Simulation summary

| Formula | Symmetry | Case | Functional | Result |
|---|---|---|---|---|
| V12Ag11NaF72 | C2/m | - | HSE06 | computed energy band gap 2.15 eV |
| MoTi26Zr27C54 | P-1 | - | r²SCAN | computed energy band gap 0.00 eV |
| Zn2CaAs2 | P-3m1 | - | HSE06 with spin-orbit coupling where it matters, averaged at 300 K, over all directions | ⟨mh*⟩ (HSE06) 0.34 m0 |
| NbCuO3 | C2/m | W_Cu center | the study of a defect (r²SCAN, along one configuration coordinate) | FWHM of the defect emission band at 300 K 0.43 eV; HR factor of the defect 18.8 |
| Zr3ScSb2 | P4mm | - | r²SCAN | net magnetic moment μ 0.00 μB per atom |
| Ag2SrSiS4(010) | I222 | - | r²SCAN | surface energy per unit area 0.32 J/m² |
| PbBa2B6O12 | R-3c | - | r²SCAN+rVV10 | modulus of rigidity (G) 16 GPa; E 44 GPa |
| alpha-Al2O3 | R-3c | interstitial Ca | r²SCAN | single-Ca insertion potential -5.27 V; volume occupied by a single inserted Ca atom 30.2 Å³; change in total magnetization of the cell upon insertion of one Ca atom 0.00 μB |
| Tl2PdSr(112) | Cmcm | - | r²SCAN | vacuum work function 3.45 eV |
| GaSiO3 | P-31m | - | r²SCAN | elongation of the equilibrium morphology 1.12; Wulff shape flatness 1; percentage of total facet area from the dominant form in the equilibrium morphology 57 %; area-averaged γ of the equilibrium crystal shape (ECS) 1.26 J/m²; formation energy of a 5 nm nanoparticle -2.348 eV atom⁻¹; Wulff shape sphericity Ψ 0.954 |
| Au3K5Cs2 | Cmc21 | - | r²SCAN+rVV10 | modulus of rigidity (G) 4 GPa; E 10 GPa |
| InAg3Ba2 | Cm | - | GGA-PBEsol | net magnetic moment μ 0.00 μB per atom |